Computed values

Calculations on an O atom (of a hydroxyl; neighbours Zn at 1.95 Å (which has 4 O), Zn at 1.95 Å (4 O), Zn at 2.35 Å (4 O); H at 0.970 Å; 0.97 Å from the defect) at interstitial H (charge +1; as a hydroxyl; nearest metals Zn at 2.3 Å, Zn at 2.4 Å, Zn at 2.5 Å, Zn at 2.8 Å and Zn at 3.2 Å) in non-crystalline Ga-Zn oxide of metal composition Ga:Zn = 1:1 with LAK on r2SCAN geometries (remark: such values missed their lab check; a learned potential made the glass) yield a quadrupole coupling C_Q of ¹⁷O of -6.77 MHz and a field-gradient asymmetry η of 0.55.
Calculations on an O atom (bonded to 2 In and 2 Ga; to 2 In and 1 Ga without the defect; 3.41 Å from the defect) at an O vacancy holding one H (charge +1; as H on metal; the missing O was bonded to 2 Ga and 1 Zn; nearest metals Ga at 1.8 Å, Ga at 2.0 Å, Zn at 2.7 Å, Zn at 2.9 Å and Zn at 3.2 Å) in amorphous phase of InGaZnO4 (3 K/ps quench) with r²SCAN (remark: such values missed their lab check; a learned potential made the glass) yield a quadrupole coupling C_Q of ¹⁷O of -2.32 MHz and a field-gradient asymmetry η of 0.79.